Ca1 I1 O6 Tl1 in P312, no. 149
functional: DFT-r2SCAN
mean atomic volume: 14 Å3/atom

Ca1 F6 Na1 Sc1 in P3, no. 143
functional: DFT-PBEsol
remark: doubtful
average electron effective mass: 5.22 m0

C3 Nb1 Ta2 W3 in P3m1, no. 156
functional: PET-OMat-S (machine-learned potential)
mean atomic volume: 13 Å3/atom

Be3 Hg3 Se4 Te2 in P3m1, no. 156
functional: DFT-PBEsol
lowest optical phonon frequency at Γ (imaginary shown as negative): 18.74 1/cm

Br1 H1 I1 La1 in R3m, no. 160, at a pressure of 0.5 GPa
functional: rVV10
calculated E_gap: 3.0 eV

Sc3BC3 in P4/mmm
functional: BLYP
mean atomic volume: 13 Å3/atom

Al1 Cs1 S1 Se1 in Ama2, no. 40, under uniaxial strain of -0.5% in the [001] direction
functional: r2SCAN50
calculated E_g^dir: 6.462 eV
E_strain: 0.032 meV atom⁻¹
uniaxial stress (+ tensile, − compressive): -0.058 GPa

Ag1 Cs1 O2 in C2/c, no. 15
functional: DFT (LDA)
formation energy per atom: -1.0 eV/atom

VSnTaS6 in P3m1
functional: r2SCAN+rVV10
mean atomic volume: 20 Å3/atom

Ca1 O6 Sn1 Y2 in R3, no. 146, biaxial ε_∥ = +3%, (10-10) plane
functional: DFT-PBEsol
remark: without LO-TO splitting
highest phonon wavenumber at q = 0 (without LO–TO splitting): 565 1/cm

Ba1 Cl1 H1 S1 in P6₃mc, no. 186
functional: DFT-PBEsol
lowest optical phonon frequency at Γ (imaginary shown as negative): 43.59 1/cm
average high-frequency dielectric constant: 3.496
directionally averaged long-wavelength refractive index: 1.870
birefringence Δn (n_e − n_o): -0.074

Hf1 Se4 Sn1 in P-3m1, no. 164, m/n superlattice, m = 1, n = 1
functional: r2SCAN+D3(BJ)
crystallographic density D_x: 6.575 g cm⁻³
mean nearest-neighbour distance: 2.688 angstrom
a-axis length: 3.788 angstrom
unit-cell edge length c: 12.46 angstrom
average bond length from Sn to its 6 closest atoms: 2.701 angstrom
average bond length from Hf to its 6 closest atoms: 2.676 angstrom

CdGa4P4Se in R3m
functional: evGW@r2SCAN
calculated E_g^dir: 2.466 eV

MgTl2SiSe4 in I-42m
functional: DFT-PBEsol
incompressibility: 31 GPa

Mg2 S1 Te4 Zn3 in R3m, no. 160
functional: DFT-PBEsol
formation energy per atom: -0.6 eV/atom

Ba1 In1 Pd1 Zn2 in I4mm, no. 107, cell parameters taken from BaPdInSn₂
functional: DFT-PBEsol
(ρλ)_c: 26.98 10⁻¹⁶ Ω m²